hybrid DFT (HSE06) run on K1 P1 Zn1 (space group P6_3/mmc) finished: calculated band gap = 1.7 eV
DFT (r2SCAN) run on Ba1 O6 Pb1 Ti2 (space group I4mm) finished: bulk modulus = 88 GPa
hybrid DFT (HSE06) run on Ag1 Hg1 Se1 (space group C2/m) finished: calculated band gap = 1.2 eV
the study of a defect (r2SCAN+rVV10, against HSE06's band edges, with one trapped carrier's self-interaction removed) run on germanium diselenide (space group Fdd2), In substituting for Ge (In_Ge) finished: defect's formation energy in mid-gap, under the growth that favours it = 0.49 eV
DFT (r2SCAN) run on Al1 Ni3 O6 (space group P-3m1) finished: volume = 10 Å³ per atom
RPBE run on Ca2 Si1 Zn5(001) surface (space group Amm2), slab: large finished: adsorption energy of C by RPBE = 2.55 eV, adsorption energy of CO by RPBE = -0.65 eV, adsorption energy of C less that of CO by RPBE = 3.19 eV
hybrid DFT (HSE06) run on cadmium tetraphosphide (space group P2_1/c) finished: calculated least direct gap = 1.21 eV; vs measured: band gap 1.15 eV (monoclinic, polycrystal, thermal gap from electrical measurements, resistivity and Hall constant)
DFT (r2SCAN) run on Bi1 I1 Mg1 Se2 (space group C2/m) finished: bulk modulus = 32 GPa
HSEsol run on CaZnF4 (space group I41/a) finished: magnetic moment = 0.0 μB per atom
hybrid DFT (HSE06) run on O6 Sc3 Y1 (space group Ibca) finished: calculated band gap = 5.8 eV
DFT (r2SCAN) run on Cd1 Hg2 Mg1 Se4 (space group I-42m) finished: volume = 29 Å³ per atom
r2SCAN+rVV10 run on Ga1 O3 Si1 (space group I4_1/a) finished: formation energy = -2.4 eV per atom